Simulation summary

Calculations on a surface Hf atom (bonded to 3 O and 4 F, and to I of the adsorbate; 1.9 Å below the adsorbate-free surface's top heavy atom) beside reacted HfI4 (split into HfI3 (on F) and I (on Hf)) on fluorinated monoclinic HfO2(-111), with 18.3 F per nm² (coverage 0.76 per nm²) with HSE06 ΔSCF on r2SCAN+rVV10 geometries (remark: its lab check passed, but had no case like this; the surface is metastable, as it has a lower form; its calibration, in a metal, may not carry over; other products may be lower; less sure, as electrons probably drifted into a level that the hole pulls down; less sure for a transition metal in a compound) yield an EB(Hf 4f7/2) (adsorbate-free surface E_vac = 0, calibrated to one experimental line) of 24.39 eV.